Within PBEsol, the (0 0 1) facet of Ba5Sb4 (space group Cmce) (9.0 Å thick film) is found to have a CBM depth below vacuum of 1.71 eV. The (0 0 1) facet of NbO4V (space group P2/c) (10.0 Å thick film) was studied in v2-sregTM, where its CBM depth below vacuum equals 4.51 eV. Within r2SCAN+D3(BJ)-ATM, the (1 0 0) facet of AlNO2Zn2 (space group Cmc21) (14.2 Å thick film) is found to have a CBM depth below vacuum of 3.40 eV. The (11-20) facet of AlBInP3 (space group P3m1) (3.7 Å thick film) was studied in HSE06, where its CBM depth below vacuum equals 3.81 eV. A free-standing 2D crystal of I4LiSc (space group C2/m) (number of layers: 2) was studied in sX-LDA, where its CBM depth below vacuum equals 4.44 eV. The (010) surface of TiSi3C4 (space group Cm) (6.3 Å film) was studied in r²SCAN, where its CBM depth below vacuum equals 3.57 eV. A sheet of UB2O6 (space group C2) (1 layer) was studied in r2SCAN+D3(BJ), where its CBM depth below vacuum equals 5.36 eV. A free-standing 2D crystal of MoSSe3W (space group Pm) (layer count 1) was studied in HSE06@PBE (remark: doubtful), where its CBM depth below vacuum equals 3.65 eV. The (0 1 0) facet of LaO4Sr (space group Cm) (8.1 Å thick film) was studied in HISS (remark: doubtful), where its CBM depth below vacuum equals 5.13 eV. The (0 0 1) facet of GeN2Sr (space group P21/c) (7.9 Å thick film) was studied in SCAN+rVV10, where its CBM depth below vacuum equals 1.80 eV. Br_I in a sheet of CaITeTl (site fraction 1/9) was studied in r2SCAN+D3(BJ) (remark: doubtful), where its CBM depth below vacuum equals 3.47 eV. A sheet of SnGeSe2 (space group P21/c) (1 layer) was studied in HSE06, where its CBM depth below vacuum equals 3.14 eV.